First-principles data

Task: estimate the PBE0 result for Hf on Si's site next to interstitial Na in α-quartz SiO2 (P3221) (remark: the host may rearrange around Hf_Si–Na_i(-1); the host may rearrange around Na_i(-1)).
Answer: pair binding energy (positive = bound) for Hf_{Si}⁰ + Na_{i}⁻¹ → (Hf_{Si}-Na_{i})⁻¹ 1.13 eV

Q: What does HSE06 give for interstitial H paired with interstitial O in 4H-SiC (P63mc)?
A: The pair binding energy (positive = bound) for Fermi energy at the valence band edge is 1.60 eV, the pair binding energy (positive = bound) for Fermi energy at mid-gap is 1.97 eV, the pair binding energy (positive = bound) for Fermi energy at the conduction band edge is -0.62 eV and the pair binding energy (positive = bound) for neutral defects is 1.17 eV.